{"formula": "Cu2BaSi", "sg": "Pmmn, orthorhombic", "case": "(100) slab, 12.5 Å slab", "xc": "rev-vdW-DF2", "surface energy [J/m2]": 0.92}
{"formula": "Ti2NbAl3", "sg": "P-3m1", "case": "(11-20) surface, 9.0 Å film", "xc": "r²SCAN", "density of states within about 0.2 eV of the Fermi level [states/eV per atom]": 0.824}
{"formula": "Sr2YAsO6", "sg": "R-3", "case": "Si substituting for As, 1 in 4", "xc": "HSE12s", "theoretical widest gap near the Fermi level [eV]": 5.479, "theoretical gap between filled and empty levels [eV]": 0.000, "net spin moment of the cell [μB]": 1, "largest spin moment on one atom [μB]": 0.150}
{"formula": "AlInGa2O6", "sg": "P31", "xc": "HSE06", "onset of strong absorption (10 per μm) [eV]": 5.217, "reflectance at 589 nm [%]": 6.697, "refractive index at 589 nm": 1.698, "extinction coefficient at 589 nm": 0.000, "refractive index at 193 nm": 1.908, "extinction coefficient at 193 nm": 0.385}
{"formula": "Co3N", "sg": "P6322, hexagonal", "case": "Se substituting for N, 1 of 6 replaced", "xc": "r²SCAN", "remark": "doubtful", "substitution energy [eV]": 2.03}
{"formula": "Au3Pd", "sg": "P63/mmc, hexagonal", "case": "(0001) slab, 9.4 Å slab", "xc": "PBEsol+DMFT", "largest lasting moment of a d shell in the paramagnet [μB]": 0.022, "largest instantaneous moment of a d shell [μB]": 0.612, "mass enhancement of the quasiparticles": 1.015}
{"formula": "Ti6Ta2Mo", "sg": "P-3", "case": "(11-20) surface, 11.8 Å film", "xc": "r²SCAN+SOC", "density of states within about 0.2 eV of the Fermi level [states/eV per atom]": 1.209}
{"formula": "TiSe", "sg": "P-6m2, hexagonal", "case": "(11-20) slab, 11.8 Å slab", "xc": "r²SCAN+SOC", "density of states within about 0.2 eV of the Fermi level [states/eV per atom]": 0.484}
{"formula": "MoV5", "sg": "Cmmm, orthorhombic", "case": "(100) slab, 8.5 Å slab", "xc": "r²SCAN-L", "remark": "doubtful: it includes the strain energy of another functional's geometry", "surface energy [J/m2]": 2.55}
{"formula": "Al3Ru2", "sg": "I4/mmm, tetragonal", "case": "Pb substituting for Ru, 1 of 18 replaced", "xc": "PBEsol", "substitution energy [eV]": 3.31}
{"formula": "Al3Co2W3", "sg": "P-62m, hexagonal", "xc": "LDA", "density of states within about 0.4 eV of the Fermi level [states/eV per atom]": 0.747}
{"formula": "V2SnPt2Se10", "sg": "Cm", "case": "sheet, 1 layer", "xc": "r²SCAN+D3(BJ)", "net moment [μB/atom]": 0.15}
{"formula": "In2ZnPd2", "case": "(100)-oriented slab, thickness t ≈ 10 Å (ordered-cell indices)", "xc": "PBEsol", "work function [eV]": 4.50}
{"formula": "PtSe2", "sg": "R-3m, rhombohedral", "case": "2D sheet, 2L", "xc": "HSE12s", "electron affinity [eV]": 4.41}
{"formula": "CrHf2Si2", "sg": "P4/mbm, tetragonal", "xc": "r²SCAN", "lattice constant a [Å]": 6.460, "lattice constant c [Å]": 3.810}
{"formula": "diamond cubic Si", "sg": "Fd-3m", "case": "(311) surface, 16.4 Å film, hydrogen-capped", "xc": "N12", "electron affinity [eV]": 3.55}
{"formula": "ordered V3W0.5Mo0.5", "sg": "P4/mmm, tetragonal", "case": "neutral vacancy on the vanadium sublattice (site 2 of 3), 32-atom supercell", "xc": "TM", "density of states within about 0.4 eV of the Fermi level [states/eV per atom]": 1.367}
{"formula": "ordered Ba0.5Sr0.5Al2", "sg": "F-43m, cubic", "case": "neutral vacancy on the Ba sublattice, relative to the pure elements, supercell of 24 atoms", "xc": "r²SCAN", "defect formation energy [eV]": 1.99}
{"formula": "Au2GeSb", "sg": "Pmmn", "case": "(001) surface, 14.8 Å film", "xc": "r²SCAN+SOC", "remark": "doubtful: it includes the strain energy of another functional's geometry", "surface energy [J/m2]": 0.32}
{"formula": "Ni4CoFe", "sg": "Pmm2, orthorhombic", "case": "(110) slab, 8.0 Å slab", "xc": "SOGGA", "net moment [μB/atom]": 1.18}
{"formula": "cubic Mg2Ge", "case": "Ag substituting for Mg, 1 of 16 replaced", "xc": "PBEsol", "remark": "doubtful: the moment doesn't fit the electron count, so bands are partly filled on this k-mesh", "theoretical gap between filled and empty levels [eV]": 0.000}
{"formula": "weberite-type GaNiNa2F7", "case": "Pb substituting for Na (site 1 of 2), 1 of 8 replaced", "xc": "r²SCAN", "remark": "not the ground state", "theoretical widest gap near the Fermi level [eV]": 2.629, "theoretical gap between filled and empty levels [eV]": 0.000}
{"formula": "MnCaF6", "sg": "C2/m, monoclinic", "case": "(010) slab, 8.6 Å slab", "xc": "HSE06", "mean distance to the nearest neighbour [Å]": 1.849, "distance between the film's outermost nuclei [Å]": 8.243, "shortest distance between two atoms [Å]": 1.731}
{"formula": "HoOH", "sg": "F-43m, cubic", "case": "(110) slab, 5.5 Å slab", "xc": "PBEsol", "surface energy [J/m2]": 1.08}